Simulation summary

crystal, space group, case, method, remark, result
reaction Si2H6* → 2 SiH3* on Si-terminated tetragonal WSi2(112) precovered with 9.6 CO per nm², -, cell cross-section 1.24 nm^2, harmonic transition-state theory on RPBE//rev-vdW-DF2, "the layer has a lower arrangement that the search missed; the saddle has no imaginary mode on a rigid slab; the surface itself rearranges; counts from the reactant's rearranged layer; the top may be too high, as its layer is in a higher form than the reactant's; the search may have missed a lower arrangement of the layer; may include a further rebuilding of the surface; the layer is metastable; DFT didn't follow the whole path", "log10 of the reactive sticking probability at 300 °C, assuming no blocking by the layer -30.0"
the aqueous oxidation of the Ge-Ge bond of GeH2(OH)-GeH3 (a cluster model of germanium) by ClO⁻, -, "3 further explicit waters, etchant at 1 mol/L, multistep oxidation", LC-ωPBE-D3(BJ)/SMD//B3LYP-D4, this method missed its lab check, "ΔG of the reactant complex vs. separated reactants (25 °C) 25.0 kJ/mol; ΔG(separated reactants → intermediate adduct) at 25 °C 40.6 kJ/mol; Gibbs energy of the second transition state relative to the separated reactants (Ge-O forms, Ge-Ge breaks and O-Cl breaks, 25 °C) 123.3 kJ/mol; ΔG_PC relative to isolated reactants (T = 25 °C) -331.3 kJ/mol"
the reaction Ti(C6H6)2* → Ti(C6H6)* + C6H6* on Si-terminated C54-TiSi2(111) precovered with 13.2 H per nm², -, 1.82 nm² cell, r2SCAN+rVV10//rev-vdW-DF2, the same calculation in rev-vdW-DF2 missed its lab check on clean surfaces' barriers; the layer has a lower arrangement that the search missed; the surface itself rearranges; counts from the reactant's rearranged layer; the search may have missed a lower arrangement of the layer; may include a further rebuilding of the surface; DFT didn't follow the whole path; the saddle is mainly another motion than the bond's breaking; it binds differently on the clean surface; the clean surface's value is doubtful, "E_TS(covered) − E_TS(clean), both relative to the gas phase 0.38 eV"
a free-standing (101) film of 6 cation layers cut from anatase (I41/amd) TiO2, -, "2×1 cell, bare, doped with 1 Sr for Ti and 1 O vacancy per 39 Å² cell, dopants in the middle layers", PBEsol on r2SCAN+rVV10 geometries, not checked against measurements, solution energy (taking up rock-salt SrO and giving off rutile TiO2) 1.276 eV per Sr; absolute difference in vacuum-level step between the doped and undoped films 0.38 eV
bare monoclinic-phase ZrO2 (-111) substrate, -, "surface Zr atom (bonded to 6 O, and to N of the adsorbate; 0.8 Å below the adsorbate-free surface's top heavy atom; one of 2 alike) beside intact adsorbed Ta(NMe2)5, adsorbate coverage of 0.75 per nm²", r2SCAN+rVV10, "partly dissociated, with a bond stretched by over 18%", smallest bond length d(Zr–O) 2.11 angstrom; distance from Zr to its farthest bonded O neighbor 2.22 angstrom; substrate–adsorbate bond distance d(Zr–N) 2.34 angstrom
atomic Cl adsorbed on Si-terminated IrSi(011) (axes b < a < c) precovered with 5.1 F per nm², -, 1.57 nm² cell, rev-vdW-DF2, -, Bader charge on the adsorbate (net) -0.32 e; ΔWF on adsorption -0.02 eV; highest harmonic wavenumber of the adsorbate 255 cm⁻¹
α-cristobalite SiO2(101) with 4.9 single silanols per nm², -, "O atom (in C2H6ClO3Si; bonded to 2 O) of the adsorbed product of the step O-SiMe2Cl* + O3 → O-SiMeCl(OOOMe)* (earlier: SiMe2Cl2 binds at O-H and loses Cl as HCl), coverage 0.61 per nm²", PBEsol ΔSCF on r2SCAN+rVV10 geometries, "not checked against measurements; the product may have lower forms; less sure, as electrons probably drifted into a level that the hole pulls down", core-level O 1s binding-energy shift relative to O bonded to 2 O in gaseous O3 -6.33 eV
amorphous ternary oxide containing gallium and zinc in a mole ratio of 2 to 1, -, "O atom (bonded to 1 Ga and 2 Zn; 2.01 Å from the defect) at interstitial H (charge -1; as a hydroxyl; nearest metals Ga at 2.5 Å, Zn at 2.6 Å, Ga at 2.7 Å, Zn at 2.7 Å and Zn at 2.9 Å)", LAK on r2SCAN geometries, such values missed their lab check; a learned potential made the glass; metals trap two of the electrons; includes a lasting rearrangement of the glass, oxygen-17 quadrupolar coupling C_Q 4.77 MHz
cubic Mo3Al, "Pm-3n, no. 223", "calcium diffusion by exchange with a vacancy, Mo-site substitutional–vacancy pair, vacancy also on the Mo site", RPBE on r2SCAN geometries, the same calculation in r2SCAN missed its lab check; an upper bound, E_a for diffusion at constant c_v 2.49 eV
gas-phase ligand exchange Al(CH3)2Cl + Si(CH3)3(N(CH3)2) → Al(N(CH3)2)(CH3)Cl + Si(CH3)4, -, -, ωB97X-D3(BJ), -, "Δ‡S at 298 K and 1 bar (singlet PES, referenced to separated reactants) -245.3 J/(mol K); ZPE correction to the singlet barrier height measured from the isolated reactants 16.2 kJ/mol"
Ti interstitial in a-HfAl2O5, -, "total charge +1, E_F halfway between the band edges, sample mean over cells with the metal at each cell's lowest-energy site", PBEsol on r2SCAN geometries, not checked against measurements; a learned potential made the glass; charge or spin leaves the guest in some cells; the glass settled further in some cells; this method may prefer other sites, incorporation energy with respect to bulk Ti 0.61 eV; solution energy relative to a free Ti atom -5.22 eV
dissociation of adsorbed CH3CH(CH3)OH into adsorbed CH3CH(CH2)OH and H on C2H5-precovered Ru(0001) (4.9 C2H5 per nm²), -, cell cross-section 1.02 nm^2, harmonic transition-state theory on r2SCAN+rVV10//rev-vdW-DF2, "the same calculation in rev-vdW-DF2 missed its lab check on clean surfaces' barriers; the layer has a lower arrangement that the search missed; the search may have missed a lower arrangement of the layer; any barrier to entering the layer is left out; may be too fast, as any rise to the separated fragments isn't counted", "log10 of the reactive sticking probability at 300 °C, assuming no blocking by the layer -4.9"
4H-SiC, -, "silicon antisite on the carbon site adjacent to a silicon antisite on the carbon site, charge-state-specific ground-state geometry", DFT (r2SCAN), not checked against measurements, "relaxation volume ΔV_rel of the +2 charge state, Fermi energy at the valence band edge 27.4 Å3; charge-state +2 relaxation volume, Fermi level pinned to the conduction band edge 28.1 Å3; change in formation energy per unit tensile biaxial strain in the (001) plane for charge state +2 with the Fermi level at the valence band maximum -619 meV/%; rate of change of the formation energy with uniaxial-stress tensile strain along [100], q = +2, Fermi energy at the valence band edge, lowest value over orientations -353 meV/%; maximum strain derivative of the defect formation energy over orientations, uniaxial tension along [100], charge state +2, Fermi level at the VBM -37 meV/%"
reaction Rh(EtCp)(cod)* + O* → Rh(cod)* + cyclo[C(CH2CH3)(O)CHCHCHCH]* on Rh(111) precovered with 7.6 O per nm², -, "1.57 nm² cell, cod: 1,5-cyclooctadiene", rev-vdW-DF2, "the layer has a lower arrangement that the search missed; the barrier may be too high, as the path starts above the reactants' lowest state; the layer rearranges into a higher form than its reference, and a lower one may exist; the search may have missed a lower arrangement of the layer; the barrier may be too low, as DFT didn't follow the whole path; a lower path may have been missed; DFT didn't follow the whole path", "stretched Rh-C bond length in the TS geometry (bond breaking) 2.14 angstrom; d(C–O) at the transition state for the incipient bond 2.02 angstrom; rigid-slab imaginary frequency at the first-order saddle point, given as a positive number 316 cm⁻¹; net QTAIM charge on the adsorbate in the transition state 0.03 e; zero-point energy contribution to the forward activation barrier -0.05 eV"
reaction Ru(C6H6)(chd)* → Ru(chd)* + C6H6* on Al-terminated RuAl(100) precovered with 6.2 CH3 per nm², -, "1.61 nm² cell, chd: 1,3-cyclohexadiene", rev-vdW-DF2, -, "stretched Ru-C bond length in the TS geometry (bond breaking) 2.84 angstrom; rigid-slab imaginary frequency at the first-order saddle point, given as a positive number 29 cm⁻¹; net QTAIM charge on the adsorbate in the transition state -1.00 e; zero-point energy contribution to the forward activation barrier -0.04 eV"
"In-Ga-Zn oxide (amorphous, 2:1:3 metal atomic ratio)", -, "O atom (bonded to 3 In and 1 Zn; 3.49 Å from the defect) at interstitial H (charge +1; as a hydroxyl; nearest metals Ga at 2.2 Å, Zn at 2.4 Å, Zn at 2.6 Å, Ga at 2.9 Å and In at 2.9 Å)", HSE06 on r2SCAN geometries, such values missed their lab check; a learned potential made the glass, oxygen-17 quadrupolar coupling C_Q 3.85 MHz